hybrid DFT (HSE06) run on Ba3Zn2Sn2 (C2/m, #12) finished: density of electronic states g(E) within roughly 0.4 eV on either side of the Fermi level = 0.442 states/eV per atom
AM05 run on Ti6Ir7Al16 (Fm-3m, #225), Hg substituting for Al (Hg(Al)) (13-fold site), 1 of 16 replaced finished: density of electronic states g(E) within roughly 0.4 eV on either side of the Fermi level = 0.582 states/eV per atom
r2SCAN+SOC run on La3Ru (Pnma), Zr substituting for La (site 1 of 2), 8.33% Zr finished: density of electronic states g(E) within roughly 0.4 eV on either side of the Fermi level = 1.107 states/eV per atom
HSE12s run on ordered Hf0.5Zr1.5SnN (P3m1, #156), Na substituting for Zr (Na(Zr)) (site 1 of 3), 1 of 12 replaced finished: density of electronic states g(E) within roughly 0.4 eV on either side of the Fermi level = 0.379 states/eV per atom
optB88-vdW run on TiTaNb3 (P-1, #2), neutral Ti vacancy (V(Ti)), 30 atoms per supercell finished: density of electronic states g(E) within roughly 0.4 eV on either side of the Fermi level = 1.416 states/eV per atom
HSE03 run on TaNb7AsP7 (P2), neutral As-on-P antisite (site 3 of 5), 32-atom cell finished: density of electronic states g(E) within roughly 0.4 eV on either side of the Fermi level = 0.172 states/eV per atom
hybrid DFT (HSE06) run on La4RhPtTe2 (P2/m, #10) finished: density of electronic states g(E) within roughly 0.4 eV on either side of the Fermi level = 0.513 states/eV per atom
hybrid DFT (HSE06) run on Pt3Ag5 (R-3m, #166), neutral H interstitial defect (H(i)), 32 atoms per supercell finished: density of electronic states g(E) within roughly 0.4 eV on either side of the Fermi level = 0.289 states/eV per atom
rVV10 run on TaMoS3Se (P1, #1), Cr substituting for Mo (Cr(Mo)) (next to 3 S and 3 Se), 1 of 4 replaced finished: density of electronic states g(E) within roughly 0.4 eV on either side of the Fermi level = 0.475 states/eV per atom, spin polarisation near the Fermi level = -12.01 %, net spin magnetisation per cell = 1.277 μB, largest on-site spin moment = 1.448 μB
r2SCAN+D3(BJ)-ATM run on Sc4CSe3 (Cmmm, #65), vanadium substituting for Sc (12-fold site), 1 of 16 replaced finished: density of electronic states g(E) within roughly 0.4 eV on either side of the Fermi level = 0.343 states/eV per atom, spin polarisation near the Fermi level = -0.17 %, net spin magnetisation per cell = 1.901 μB, largest on-site spin moment = 1.952 μB
HISS run on Ti3S5Te (P3m1), neutral S vacancy (site 5 of 5), 36-atom cell finished: density of electronic states g(E) within roughly 0.4 eV on either side of the Fermi level = 0.276 states/eV per atom
optB88-vdW run on MgRh2 (Fd-3m, #227), Ca substituting for Mg (Ca(Mg)), 1 of 8 replaced finished: density of electronic states g(E) within roughly 0.4 eV on either side of the Fermi level = 1.011 states/eV per atom